formula, space group, case, theory, remark, result
RbSnBrF₂, P2₁/m, -, "an independent-particle absorption spectrum (r2SCAN+rVV10, shifted to HSE06's gap)", on HSE06's gap, Abbe number Vd 13.3
CsPb₂Ta₃O₁₀, Amm2, "gap: HSE06, wavelength: 589, thickness: 500", "an independent-particle absorption spectrum (r2SCAN, shifted to HSE06's gap)", -, Abbe number Vd 29.2
SrCaSi2N4, I-4, "gap: HSE06, wavelength: 589, thickness: 500", "an independent-particle absorption spectrum (r2SCAN, shifted to HSE06's gap)", -, Abbe number Vd 33.5
RbSn2F5, Cm, -, "an independent-particle absorption spectrum (r2SCAN+rVV10, shifted to HSE06's gap)", on HSE06's gap, Abbe number Vd 8.4; optical absorption coefficient α at 240 nm 57.96 per μm